First-principles data

Q: What does r2SCAN+D3(BJ) give for hexagonal V3WS8 [#187]?
A: The density of states within about 0.4 eV of the Fermi level is 0.206 states/eV per atom, the spin polarisation near the Fermi level is -53.37 % and the largest spin moment on one atom is 0.950 μB.

Q: What does optPBE-vdW give for tetragonal CuGeAs2 [#122]?
A: The density of states within about 0.4 eV of the Fermi level is 0.457 states/eV per atom.

Q: What does r²SCAN give for Y4AsBi2Sb [Cmmm]?
A: The density of states within about 0.4 eV of the Fermi level is 0.123 states/eV per atom, the highest zone-centre vibration of the computed cell is 193.2 cm⁻¹ and the energy of mixing from Y4AsSb3 and Y4AsBi3 in the Cmmm structure is 10.38 meV/atom.

Task: estimate the r²SCAN result for trigonal Al9NbTi2 [#164].
Answer: density of states within about 0.4 eV of the Fermi level 0.522 states/eV per atom, shear modulus (Hill average) 77.93 GPa, Young's modulus (Hill average) 192.8 GPa, highest zone-centre vibration of the computed cell 358.8 cm⁻¹, energy of mixing from TiAl3 and NbAl3 in the Pm-3m structure 1.468 meV/atom and Poisson's ratio (Hill average) 0.237

Task: estimate the r2SCAN+SOC result for orthorhombic In3Mg [#69].
Answer: density of states within about 0.4 eV of the Fermi level 0.383 states/eV per atom

Task: estimate the SG4 result for cubic PbSn7 [#215].
Answer: density of states within about 0.4 eV of the Fermi level 0.118 states/eV per atom, shear modulus (Hill average) 19.12 GPa, Young's modulus (Hill average) 49.48 GPa, highest zone-centre vibration of the computed cell 178.5 cm⁻¹, energy of mixing from Sn and Pb in the Fd-3m structure 12.15 meV/atom and Poisson's ratio (Hill average) 0.294

Q: What does optPBE-vdW give for trigonal HfTi4ZrN6 [#156]?
A: The density of states within about 0.4 eV of the Fermi level is 0.413 states/eV per atom.

Q: What does r2SCAN+SOC give for ScRh2Ge2 [I4/mmm]?
A: The density of states within about 0.4 eV of the Fermi level is 0.465 states/eV per atom.

Task: estimate the PBEsol result for trigonal Cu9Au2Al [#164].
Answer: density of states within about 0.4 eV of the Fermi level 0.310 states/eV per atom, shear modulus (Hill average) 47.50 GPa, Young's modulus (Hill average) 130.0 GPa, highest zone-centre vibration of the computed cell 298.3 cm⁻¹, energy of mixing from AuCu3 and AlCu3 in the Pm-3m structure 16.63 meV/atom and Poisson's ratio (Hill average) 0.368

Q: What does WC give for Ir2PtNiAl2 [P4mm]?
A: The density of states within about 0.4 eV of the Fermi level is 0.790 states/eV per atom.

Q: What does r²SCAN give for tetragonal ZnMnGe [#139]?
A: The density of states within about 0.4 eV of the Fermi level is 0.381 states/eV per atom, the spin polarisation near the Fermi level is -18.07 %, the highest zone-centre vibration of the computed cell is 289.2 cm⁻¹ and the largest spin moment on one atom is 2.655 μB.

Task: estimate the MS1 result for trigonal Al2ZrSr2BaO9 [#164] (biaxially strained by +0.5% in the (0001) plane).
Answer: density of states within about 0.4 eV of the Fermi level 0.599 states/eV per atom

Q: What does PBEsol give for orthorhombic Ga2Rh2Y [#69]?
A: The density of states within about 0.4 eV of the Fermi level is 0.475 states/eV per atom.

Q: What does mBEEF give for BaPtSn2Si [I4mm]?
A: The density of states within about 0.4 eV of the Fermi level is 0.306 states/eV per atom and the energy of mixing from BaPtSn3 and BaPtSi3 in the I4mm structure is 40.24 meV/atom.

Task: estimate the PBEsol result for monoclinic AlZn2SrSi [#5].
Answer: density of states within about 0.4 eV of the Fermi level 0.237 states/eV per atom

Q: What does TM give for trigonal CTi2 [#164]?
A: The density of states within about 0.4 eV of the Fermi level is 0.833 states/eV per atom.

Q: What does r²SCAN give for 4H(a)-TaSe2 (biaxially strained by -3% in the (0001) plane)?
A: The density of states within about 0.4 eV of the Fermi level is 0.611 states/eV per atom.

Q: What does HSEsol+SOC give for monoclinic ZrHfY4N6 [#12] (biaxially strained by -1.2% in the (001) plane)?
A: The density of states within about 0.4 eV of the Fermi level is 0.154 states/eV per atom, the energy relative to the unstrained cell is 5.628 meV/atom and the mean in-plane stress, positive in tension is -5.857 GPa.

Q: What does rVV10 give for trigonal Sn3NbS7Se [#156]?
A: The density of states within about 0.4 eV of the Fermi level is 0.242 states/eV per atom.

Task: estimate the PBEsol result for tetragonal Cu4ZrHfSc6 [#139].
Answer: density of states within about 0.4 eV of the Fermi level 0.991 states/eV per atom, shear modulus (Hill average) 45.34 GPa, Young's modulus (Hill average) 116.3 GPa, highest zone-centre vibration of the computed cell 245.4 cm⁻¹, energy of mixing from Sc3HfCu2 and Sc3ZrCu2 in the P4/mmm structure 0.074 meV/atom and Poisson's ratio (Hill average) 0.283

Task: estimate the BEEF-vdW result for tetragonal Al4RuCuCo6 [#107].
Answer: density of states within about 0.4 eV of the Fermi level 0.961 states/eV per atom, spin polarisation near the Fermi level -46.43 % and largest spin moment on one atom 1.374 μB

Task: estimate the PBEsol result for tetragonal Mn2Ba3S6 [#139].
Answer: density of states within about 0.4 eV of the Fermi level 0.314 states/eV per atom, spin polarisation near the Fermi level 67.82 % and largest spin moment on one atom 3.399 μB

Q: What does HSE06 give for HfZrTiMnAl3 [P3m1] (remark: doubtful)?
A: The density of states within about 0.4 eV of the Fermi level is 0.335 states/eV per atom, the spin polarisation near the Fermi level is 35.02 % and the largest spin moment on one atom is 3.879 μB.

Q: What does PBEsol give for tetragonal Sn3Ge5 [#121]?
A: The density of states within about 0.4 eV of the Fermi level is 0.453 states/eV per atom and the highest zone-centre vibration of the computed cell is 185.1 cm⁻¹.